{"formula": "C8H12FeKN8", "sg": "#15", "xc": "r2SCAN+rVV10", "elastic constant C46 [GPa]": 2.2}
{"formula": "Pd3Pt2Ga2", "sg": "C2/m", "xc": "r²SCAN", "elastic constant C44 [GPa]": 39.9, "elastic constant C55 [GPa]": 35.1, "elastic constant C66 [GPa]": 75.4, "elastic constant C15 [GPa]": -25.5, "elastic constant C25 [GPa]": 14.0, "elastic constant C35 [GPa]": 20.2}
{"formula": "Ga4Co5Mg", "sg": "#123", "xc": "r²SCAN", "elastic constant C11 [GPa]": 215, "elastic constant C12 [GPa]": 93.2, "elastic constant C13 [GPa]": 83.7, "elastic constant C33 [GPa]": 221, "elastic constant C44 [GPa]": 113, "elastic constant C66 [GPa]": 117}
{"formula": "CaCoF5", "sg": "C2/c", "xc": "r2SCAN+U", "elastic constant C46 [GPa]": -10.8}
{"formula": "Ir2MoTi3", "sg": "#65", "xc": "r²SCAN", "elastic constant C11 [GPa]": 361, "elastic constant C12 [GPa]": 172, "elastic constant C13 [GPa]": 160, "elastic constant C22 [GPa]": 374, "elastic constant C23 [GPa]": 153, "elastic constant C33 [GPa]": 348}
{"formula": "VNdO3", "sg": "#2", "xc": "r2SCAN+U", "elastic constant C24 [GPa]": 2.9, "elastic constant C25 [GPa]": 0.7, "elastic constant C26 [GPa]": -6.7, "elastic constant C34 [GPa]": -6.0, "elastic constant C35 [GPa]": 0.4, "elastic constant C36 [GPa]": -0.2}
{"formula": "Ga4Pt2Ti3", "sg": "#12", "xc": "r²SCAN", "elastic constant C11 [GPa]": 250, "elastic constant C12 [GPa]": 96.4, "elastic constant C13 [GPa]": 103, "elastic constant C22 [GPa]": 281, "elastic constant C23 [GPa]": 100, "elastic constant C33 [GPa]": 214}
{"formula": "Al2Pt2Mg", "sg": "#59", "xc": "r²SCAN", "elastic constant C11 [GPa]": 189, "elastic constant C12 [GPa]": 81.7, "elastic constant C13 [GPa]": 130, "elastic constant C22 [GPa]": 192, "elastic constant C23 [GPa]": 100, "elastic constant C33 [GPa]": 184}
{"formula": "Mn3(PO4)2 (trimanganese bis(orthophosphate))", "sg": "#14", "xc": "r2SCAN+U", "elastic constant C44 [GPa]": 48.5, "elastic constant C55 [GPa]": 36.9, "elastic constant C66 [GPa]": 29.8, "elastic constant C15 [GPa]": -22.1, "elastic constant C25 [GPa]": -14.6, "elastic constant C35 [GPa]": -18.2}
{"formula": "Au3Cu2Pt2", "sg": "#2", "xc": "r²SCAN", "elastic constant C24 [GPa]": 0.5, "elastic constant C25 [GPa]": 2.7, "elastic constant C26 [GPa]": -17.0, "elastic constant C34 [GPa]": -10.6, "elastic constant C35 [GPa]": -2.3, "elastic constant C36 [GPa]": 2.6}
{"formula": "W4Ti", "sg": "#12", "xc": "r²SCAN", "elastic constant C11 [GPa]": 406, "elastic constant C12 [GPa]": 178, "elastic constant C13 [GPa]": 213, "elastic constant C22 [GPa]": 398, "elastic constant C23 [GPa]": 219, "elastic constant C33 [GPa]": 397}
{"formula": "Ag4CaP2", "sg": "#166", "xc": "r²SCAN", "elastic constant C11 [GPa]": 132, "elastic constant C12 [GPa]": 78.2, "elastic constant C13 [GPa]": 45.1, "elastic constant C33 [GPa]": 98.7, "elastic constant C44 [GPa]": 22.1, "elastic constant C14 [GPa]": 13.7}